DFT results

Compound; Space group; System; Theory; d_min(Sr–Sb), q = +1 [angstrom]; Distance of the Sr atom from the lattice site, charge +1 [angstrom]; d_min(Sr–Sb), q = 0 [angstrom]; Distance of the Sr atom from the lattice site, charge 0 [angstrom]; d_min(Sr–Sb), q = -1 [angstrom]; Distance of the Sr atom from the lattice site, charge -1 [angstrom]
AlSb; F-43m; Sr on Al's site; DD-RSH-CAM; 3.14; 1.36; 3.06; 1.20; 3.04; 1.10